First-principles data

Crystal; Symmetry; Case; Functional; Remark; Result
triclinic Tl2Pb2Se3; P-1; In_{Pb}, 1 of 8 replaced; HSE12; doubtful; total magnetic moment per cell 1 Bohr magnetons
Cd2HgZn2S5; Cm; neutral Zn vacancy (site 2 of 2), 30-atom cell; HISS; doubtful; "total magnetic moment per cell 2 Bohr magnetons; highest spin magnetic moment among all atomic sites 0.494 Bohr magnetons"
rhombohedral CsMgH3; R-3m; O_{H} (site 1 of 2), 3.7% O doping; r2SCAN; -; "total magnetic moment per cell 1 Bohr magnetons; highest spin magnetic moment among all atomic sites 0.304 Bohr magnetons"
Li2B2S5; Cmcm; Sb substituting for S (site 1 of 3), 1 in 30; PBEsol; -; "total magnetic moment per cell 1 Bohr magnetons; highest spin magnetic moment among all atomic sites 0.174 Bohr magnetons"
monoclinic ZnSnGe2O7; C2; neutral Zn_{Ge}, 33-atom supercell; PBEsol; -; "total magnetic moment per cell 2 Bohr magnetons; highest spin magnetic moment among all atomic sites 0.334 Bohr magnetons"
monoclinic VB2F8; C2/m; neutral Vac_{F} (site 1 of 3), 33-atom supercell; Hartree-Fock; -; "total magnetic moment per cell 10 Bohr magnetons; highest spin magnetic moment among all atomic sites 2.621 Bohr magnetons"
orthorhombic barium orthosilicate; -; Sc_{Ba} (20-fold site), 1 of 8 replaced; LDA; -; "total magnetic moment per cell 1 Bohr magnetons; highest spin magnetic moment among all atomic sites 0.296 Bohr magnetons"
AgCu2Cl4; P-42m; Cd substituting for Cu, 1 in 8; PBEsol; doubtful; total magnetic moment per cell 1.924 Bohr magnetons
Ca4Al6O13; I-43m; Nb substituting for Ca, 1 in 8; PBEsol; -; "total magnetic moment per cell 3 Bohr magnetons; highest spin magnetic moment among all atomic sites 1.094 Bohr magnetons"
trigonal magnesium orthosilicate; P-3m1; Co_{Mg} (site 2 of 2), 1 of 12 replaced; PBEsol; -; "total magnetic moment per cell 3 Bohr magnetons; highest spin magnetic moment among all atomic sites 2.510 Bohr magnetons"
δ-AuSn; P63/mmc; Re dopant on a Sn site, 1 in 16; HISS; doubtful; total magnetic moment per cell 4.946 Bohr magnetons
cubic zinc sulfide; -; Mn_{Zn}, 1 of 16 replaced; TM; -; "total magnetic moment per cell 5 Bohr magnetons; highest spin magnetic moment among all atomic sites 4.281 Bohr magnetons"
monoclinic silica; C2/c; Ir_{Si} (site 2 of 2), 1 of 18 replaced; r²SCAN+D3(BJ); doubtful: the cell isn't fully relaxed; "total magnetic moment per cell 1 Bohr magnetons; highest spin magnetic moment among all atomic sites 0.396 Bohr magnetons"
hexagonal magnesium cyanamide; P63/mmc; Au_{Mg}, 1 of 18 replaced; TASK; -; "total magnetic moment per cell 0.998 Bohr magnetons; highest spin magnetic moment among all atomic sites 0.438 Bohr magnetons"
LaGe2TaO8; I-4; In substituting for Ge (site 1 of 2), 1 in 4; BLYP; -; "total magnetic moment per cell 1 Bohr magnetons; highest spin magnetic moment among all atomic sites 0.484 Bohr magnetons"
PbSnO3; R-3c; In substituting for Sn, 1 in 6; r²SCAN+rVV10; -; "total magnetic moment per cell 1 Bohr magnetons; highest spin magnetic moment among all atomic sites 0.122 Bohr magnetons"
monoclinic LuBiO4; C2/c; neutral V_{Lu}, 24-atom supercell; r2SCAN; -; "total magnetic moment per cell 3 Bohr magnetons; highest spin magnetic moment among all atomic sites 0.781 Bohr magnetons"
hexagonal Mn3Al10; P63/mmc; -; HISS; -; "total magnetic moment per cell 17.03 Bohr magnetons; highest spin magnetic moment among all atomic sites 3.357 Bohr magnetons"
monoclinic SnHfSi2O7; C2; B_{Si}, 16.7% B doping; r2SCAN; -; "total magnetic moment per cell 1 Bohr magnetons; highest spin magnetic moment among all atomic sites 0.229 Bohr magnetons"
K2NaMnCl6; I4/m; Cs substituting for K, 1 in 6; HLE17; doubtful; "total magnetic moment per cell 4 Bohr magnetons; highest spin magnetic moment among all atomic sites 4.032 Bohr magnetons"
rhombohedral Ag3CuCo2Sn2; R-3m; neutral V_{Co}, 32-atom supercell; HISS; doubtful; total magnetic moment per cell 13.19 Bohr magnetons
cubic Ba6HfO8; Fm-3m; neutral Ba_{i}, 30-atom supercell; MS1; doubtful: the moment doesn't fit the electron count, so bands are partly filled on this k-mesh; "total magnetic moment per cell 1.893 Bohr magnetons; highest spin magnetic moment among all atomic sites 0.134 Bohr magnetons"
trigonal Ba3FeSn2O9; P-3m1; Y_{Ba} (site 2 of 2), 1 of 9 replaced; HISS; -; "total magnetic moment per cell 13 Bohr magnetons; highest spin magnetic moment among all atomic sites 4.193 Bohr magnetons"
Na2ThF6; P321; neutral H interstitial, 27-atom cell; r2SCAN; -; "total magnetic moment per cell 1 Bohr magnetons; highest spin magnetic moment among all atomic sites 0.344 Bohr magnetons"
Li2AgMnCl6; P1; neutral Cl interstitial, 30-atom cell; BEEF-vdW; -; "total magnetic moment per cell 11 Bohr magnetons; highest spin magnetic moment among all atomic sites 3.724 Bohr magnetons"
K2ThF6; P-62m; neutral K vacancy, 27-atom cell; r²SCAN+D4; -; "total magnetic moment per cell 1 Bohr magnetons; highest spin magnetic moment among all atomic sites 0.173 Bohr magnetons"
monoclinic Al3PAs2; C2; neutral V_{P}, 48-atom supercell; r2SCAN; -; "total magnetic moment per cell 1 Bohr magnetons; highest spin magnetic moment among all atomic sites 0.072 Bohr magnetons"
rhombohedral NaSr2TlCl6; R3; Sc_{Sr} (site 2 of 2), 1 of 8 replaced; vdW-DF-C09; -; "total magnetic moment per cell 1 Bohr magnetons; highest spin magnetic moment among all atomic sites 0.746 Bohr magnetons"
orthorhombic BaGa2B2O7; Cmcm; neutral V_{Ga}, 24-atom supercell; r²SCAN+D3(BJ); -; "total magnetic moment per cell 3 Bohr magnetons; highest spin magnetic moment among all atomic sites 0.653 Bohr magnetons"
orthorhombic AlBP2; Pmn21; Zn_{Al}, 1 of 8 replaced; r²SCAN+D4; doubtful; "total magnetic moment per cell 0.259 Bohr magnetons; highest spin magnetic moment among all atomic sites 0.022 Bohr magnetons"
trigonal tristrontium dibismuthide; P-3m1; Sn_{Bi}, 1 of 12 replaced; HSE06; -; "total magnetic moment per cell 1 Bohr magnetons; highest spin magnetic moment among all atomic sites 0.333 Bohr magnetons"
orthorhombic Ba3SnS4; Pmm2; neutral V_{S} (next to 6 Ba), 32-atom supercell; PBEsol; doubtful: the moment doesn't fit the electron count, so bands are partly filled on this k-mesh; "total magnetic moment per cell 0.892 Bohr magnetons; highest spin magnetic moment among all atomic sites 0.028 Bohr magnetons"